First-principles data

Task: estimate the PBEsol result for a thin film exposing the (100) face of MgCdZn4O6 (magnesium cadmium zinc oxide) (approximately 13 Å in thickness, {001}-oriented in the parent tetragonal frame, nickel in place of the outermost zinc).
Answer: workfunction 5.0 eV

Q: What does BEEF-vdW give for the (110) surface of Ca-La-Zn compound Ca2LaZn3 (#123) (film thickness 10.2 Å)?
A: The workfunction is 3.1 eV.

Q: What does HSE06 give for the (110) surface of Fe-Pd-Zn compound FePd2Zn (#123) (film thickness 5.9 Å)?
A: The workfunction is 4.5 eV.

Task: estimate the PBEsol result for the (10-11) surface of LaZn2As2 (lanthanum zinc arsenide) (#164) (film thickness 9.7 Å).
Answer: workfunction 3.4 eV

Q: What does PBEsol give for the (100) surface of CrSnO4 (chromium tin oxide) (#119) (film thickness 5.7 Å)?
A: The workfunction is 5.0 eV.

Q: What does r2SCAN+SOC give for the (11-20) surface of Zr2S3 (zirconium sulfide) (#148) (film thickness 6.1 Å)?
A: The workfunction is 4.4 eV.

Q: What does r2SCAN+SOC give for the (001) surface of Ta2WGe6 (tantalum tungsten germanide) (#21) (film thickness 20.1 Å)?
A: The workfunction is 4.3 eV.

Q: What does r2SCAN give for the (100) surface of Ba-Sr-Pd compound Ba2Sr3Pd (#71) (film thickness 11.0 Å)?
A: The workfunction is 2.5 eV.